InGaTe2 (R-3m), (11-20) surface, 4.2 Å film by RPBE -> calculated E_g 0.75 eV